* Sc5In2N7 (C2/m, No. 12), C2/m order with 33% unlike pairs: PW91 (remark: doubtful: it includes the strain energy of another functional's geometry) configurational energy relative to the ordered C2/m structure containing 38% unlike pairs 0.245 meV per atom